First-principles data

PdLi4P2S8 [P-1] by DFT-r2SCAN → hole effective mass at 12° from [01−1] 1.0 m_e, hole effective mass at 13° from [011] 1.9 m_e, hole effective mass at 17 degrees from the direction perpendicular to the bc plane 3.2 m_e
Al2MgCa4Si3O14 [P1] by DFT-HSE06 → theoretical E_gap 6.03 eV
RhCo2Zr8 [C2/m] by DFT-r2SCAN → ε2^inter(3 eV) 19, ε2^inter(5 eV) 10
RbNbF6 [R-3] by r2SCAN shifted to the HSE06 gap → direct optical absorption onset E_onset at 1 μm⁻¹ 7.68 eV, theoretical blueshift of the absorption onset from the bandgap 0.06 eV, direct optical absorption onset E_onset at 10 μm⁻¹ 7.90 eV, linear absorption coefficient (direct transitions, 589 nm) 0.00 per μm, ideal solar cell efficiency η (thickness L = 0.5 μm, direct absorption) 0.0 %